{"compound": "NaO2Br", "space_group": "P21/c", "system": "neutral V_Br, 32-atom cell, from the pure elements", "method": "DFT-r2SCAN", "energy of formation [eV]": 1.0}
{"compound": "Ca2CrTaO6", "space_group": "C2/m", "system": "neutral Cr-on-Ca antisite, 40-atom cell, from the pure elements", "method": "WC", "remark": "not the ground state; doubtful: it includes the strain energy of another functional's geometry", "energy of formation [eV]": 5.1}
{"compound": "CsRhSe2", "space_group": "R3m", "system": "(11-20) surface, 5.8 Å film", "method": "DFT-PBEsol", "E_vac − E_CBM [eV]": 2.9}
{"compound": "Fe6CoPt", "space_group": "Pmmm", "system": "Ag_Pt, 1 in 4", "method": "DFT-PBEsol", "electronic density of states near the Fermi level (within about 0.4 eV) [states/eV per atom]": 0.772, "spin polarisation in the vicinity of the Fermi level [%]": -30.17, "total magnetization of the cell [Bohr magnetons]": 71.29, "largest local magnetic moment (spin contribution) [Bohr magnetons]": 2.745}
{"compound": "Mg2SnGeN4", "space_group": "Pmn21", "system": "Si substituting for Sn, 1 in 4", "method": "r2SCAN+rVV10", "substitutional energy [eV]": -2.7}
{"compound": "corundum-type In2S3", "system": "As_In, 1 in 12", "method": "DFT-r2SCAN", "substitutional energy [eV]": 2.1}
{"compound": "Rb2PdO2 (010) surface", "space_group": "Immm", "system": "6.1 Å film", "method": "DFT-r2SCAN", "E_vac − E_VBM [eV]": 1.0}
{"compound": "Ag2PdSn", "space_group": "P-6m2", "system": "(11-20) surface, 9.0 Å film", "method": "DFT (LDA)", "electronic density of states near the Fermi level (within about 0.2 eV) [states/eV per atom]": 0.544}
{"compound": "Na2InRhO4", "space_group": "P2/m", "system": "Ca_Na (site 1 of 2), 1 in 8", "method": "DFT-HSE06", "calculated max. energy gap near E_F [eV]": 1.887, "calculated gap between the highest occupied and lowest unoccupied levels [eV]": 1.887, "total magnetization of the cell [Bohr magnetons]": 1, "largest local magnetic moment (spin contribution) [Bohr magnetons]": 0.753}
{"compound": "LaLuW3O12", "space_group": "Cc", "method": "DFT-HSE06", "remark": "doubtful: it includes the strain energy of another functional's geometry", "enthalpy of mixing ΔH_mix from the C2/c end members La2W3O12 and Lu2W3O12 [meV atom⁻¹]": 9.412}
{"compound": "CdHg2STe2", "space_group": "Imm2", "system": "Sb_Hg (next to 4 Te), 1 in 10", "method": "DFT-r2SCAN", "substitutional energy [eV]": 1.7}
{"compound": "Sc6InN7", "space_group": "I4/mmm", "method": "SCAN+rVV10", "formation energy [eV/atom]": -1.9}
{"compound": "TiNbGaAl", "space_group": "Pmmm", "system": "Mn_Ti, 1 in 8", "method": "DFT-HSE06", "remark": "doubtful", "substitutional energy [eV]": 0.9}
{"compound": "NaRuBi2O6", "space_group": "R3", "system": "N_O (3-fold site), 1 in 18", "method": "DFT-r2SCAN", "substitutional energy [eV]": 3.2}
{"compound": "Ba2MgP2 (100) surface", "space_group": "Cmc21", "system": "6.6 Å film", "method": "HISS", "E_vac − E_VBM [eV]": 3.5}
{"compound": "Tl2ZrF6", "space_group": "P-3m1", "method": "GW (G0W0@PBEsol)", "calculated E_g (direct) [eV]": 7.607}